| Compound | Case | Method | Remark | Result |
|---|---|---|---|---|
| otherwise H-covered Si(001)-2×1 with unrebonded SB steps | reaction SiH3Cl(g) → SiH3* + Cl* (dissociative adsorption) at two neighbouring atoms of a step's edge (bare Si and bare Si), 4.73 nm² cell | transition-state theory on rev-vdW-DF2//r²SCAN+rVV10 | r2SCAN+rVV10 missed its lab check on barriers; a spin crossing wasn't calculated | log10 of the reaction rate per free site in s⁻¹ from the gas at 1 Torr and 400 °C 2.3; log10 of the reaction rate per free site in s⁻¹ from the gas at 1 Torr and 600 °C 2.3; log10 of the reaction rate per free site in s⁻¹ from the gas at 1 Torr and 800 °C 2.3; log10 of the reaction rate per free site in s⁻¹ from the gas at 1 Torr and 1000 °C 2.3; log10 k_ads→TS (k in s⁻¹) at 400 °C 10.6; log10 k_ads→TS (k in s⁻¹) at 600 °C 10.8 |
| InGaZnO4 in the amorphous phase | O atom (bonded to 3 Ga at 1.86 to 2.00 Å), non-defective cell, melt-quench realization 4 | LAK on r²SCAN geometries | such values missed their lab check; a learned potential made the glass | ¹⁷O quadrupole coupling constant (C_Q) 3.37 MHz |
| amorphous SiO2 surface with an OH density of 4.1 nm⁻² | reaction O-H* + RuO4 → O-RuO3(OH)* at a full inhibitor layer of butyl(dimethylamino)dimethylsilane (bound by SiMe2(nBu)(NMe2) + H* → SiC6H15* + C2H7N; 2.1 per nm²), simulation cell cross-section 1.45 nm² | HSE06-D3(BJ)//r²SCAN+rVV10 | not checked against measurements; one patch of a glass that a learned potential made; the slab has a lower form | transition-state energy referenced to the reactants at infinite separation 1.12 eV; activation energy E_a referenced to the adsorbed state 1.76 eV; ΔE‡ shift of the TS level by the inhibitor (inhibited − uninhibited, best site on each) 0.32 eV; adsorbed-product state energy with respect to the isolated reactants 0.88 eV |
| decomposition of the SiN adsorbate to N and Si adatoms on molybdenum (321) | - | rev-vdW-DF2 | the barrier may be too low, as DFT didn't follow the whole path | TS N···Si distance (bond cleavage) 2.38 angstrom; rigid-slab imaginary frequency at the first-order saddle point, given as a positive number 70 cm^-1; net adsorbate charge at the transition state from Bader analysis -1.35 e; ΔZPE‡ (forward) -0.03 eV |
| wurtzite ZnO with Se on 8.33% of the anion sites | stress-free, Zn48O44Se4 cell | r²SCAN+rVV10 | not checked against measurements | static dielectric constant perpendicular to c at fixed strain 9.32; static dielectric constant parallel to c at constant strain, ε_∥^S 10.50 |
| bare Ru(0001) | reaction [C4H11O3P]* + Ru(chd)(CO)3 → [C4H11O3P]Ru(chd)(CO)2* + CO (Ru(chd)(CO)3 = tricarbonyl(1,3-cyclohexadiene)ruthenium) at a full inhibitor layer of butylphosphonic acid (bound by BuPO3H2 → PC4H10O3* + ½ H2; 5.7 per nm²), 1.57 nm² cell | r²SCAN+rVV10 | not checked against measurements; from a constrained structure, not a true saddle; the reference layer relaxed to a lower form | transition-state energy referenced to the reactants at infinite separation 7.44 eV; activation energy E_a referenced to the adsorbed state 7.93 eV |
| unsupported 8-cation-layer slab model of the (01-12) surface of α-Al2O3 (corundum, R-3c) | top and bottom surfaces each with 1 H2O added per 24 Å², Miller indices of the 4.8 × 4.8 × 13.0 Å cell | r²SCAN+rVV10 | not checked against measurements | effective coordination number in cation layer 1 from the surface, averaged over both faces 5.1; effective coordination number in cation layer 2 from the surface, averaged over both faces 5.8; effective coordination number in cation layer 3 from the surface, averaged over both faces 5.8; effective coordination number in cation layer 4 from the surface, averaged over both faces 5.8 |
| amorphous In-Ga-Zn-O (In:Ga:Zn = 2:1:1) | O atom (bonded to 1 In, 1 Ga and 2 Zn at 1.88 to 2.23 Å), non-defective cell, melt-quench realization 5 | r²SCAN with semicore states | such values missed their lab check; a learned potential made the glass; the sign means little, as η is near 1 | ¹⁷O quadrupole coupling constant (C_Q) 1.23 MHz |
| H atom adsorbed on Rh(111) at a H precoverage of 12.7 nm⁻² | cell cross-section 1.57 nm^2 | optB88-vdW//rev-vdW-DF2 | the same calculation in rev-vdW-DF2 missed its lab check on clean surfaces | formation energy referenced to gas-phase H2 -0.40 eV |
| pristine (110) facet of W | ordered monolayer of the thiol C11H22S (R-SH → RS* + ½ H2, R = undec-10-enyl), 3.54 molecules/nm², 1 per cell | optB88-vdW on rev-vdW-DF2 geometries | not checked against measurements | reaction energy per molecule relative to the uncoated surface and gas-phase molecules (negative = favorable) -3.57 eV |
| an isolated pair of neutral Ca and Cd atoms | lowest electronic state found, head-on collision, by centre-of-mass energy | scalar-relativistic r²SCAN | not checked against measurements | distance of closest approach at 1000 eV 0.596 angstrom; distance of closest approach at 3000 eV 0.4057 angstrom |
| N-for-O substitution in amorphous In-Ga oxide with 3 In to every 1 Ga | threefold O site in the pristine host with Ga at 1.82 Å and In at 2.23 and 2.24 Å, E_F = E_C, ½N2 and ½O2 as references | DD-PBE0 | a learned potential made the glass; not checked against measurements, and a related check on crystals missed; a single hole may be bound too weakly; one site in one model | defect formation energy, q = 0 4.47 eV |